Calculated properties

Formula, Symmetry, Theory, DOS(E_F) [per eV per atom]
Sc4Mn2Ga3C3, C2/c, r²SCAN, 0.17